Simulation summary

| compound | symmetry | system | functional | result |
|---|---|---|---|---|
| LiFeP2O7 (lithium iron(III) diphosphate) | P21 | - | r2SCAN+U | formation energy -2.4 eV per atom |
| VGd | C2/m | - | r2SCAN meta-GGA | density 7.13 g/cm³; energy above competing phases 71 meV/atom; cohesive energy 4.28 eV/atom; states at Fermi level 0.90 per eV per atom |
| Zr3ScN5 | Cm | non-spin-polarized | r2SCAN meta-GGA | density 5.44 g/cm³; cohesive energy 6.87 eV/atom |
| MnLiTe2 | P-3m1 | - | r2SCAN meta-GGA | density 5.48 g/cm³; energy above competing phases 36 meV/atom; cohesive energy 3.05 eV/atom; states at Fermi level 0.40 per eV per atom |
| Ni3Li5N3 | P-62m | - | r2SCAN meta-GGA | net magnetic moment 0.0 μB per atom |
| Sn7Ag3 | Im-3m | - | r2SCAN+rVV10 | net magnetic moment 0.0 μB per atom |
| AlCd2AsS2 | R3m | - | r2SCAN+rVV10 | calculated band gap 1.1 eV |
| SnTeO4 | C2/c | - | r2SCAN+rVV10 | net magnetic moment 0.0 μB per atom |
| SnAsS | P-3m1 | - | r2SCAN+rVV10 | density 5.11 g/cm³; energy above competing phases 230 meV/atom; cohesive energy 3.32 eV/atom; states at Fermi level 0.28 per eV per atom |
| AlPtO2 | R-3m | - | derived from the RPA on the volume (on r2SCAN's orbitals) | density by the RPA 10.08 g/cm³ |
| WFrCl7 | P-1 | - | r2SCAN meta-GGA | calculated least direct gap 0.40 eV |
| GaIr2OsMn4 | I-4m2 | - | r2SCAN meta-GGA | magnetisation with spins free to turn 0.00 T; lead of the lowest order, collinear or not, over parallel spins 240 meV per magnetic atom |